Formula & Space group & Theory & Remark & ε$_{s}$ \\
\hline
hexagonal Ba1 Cd1 O1 Po1 & P6$_{3}$mc & PBEsol & doubtful: two programs disagree under PBEsol & 14.4 \\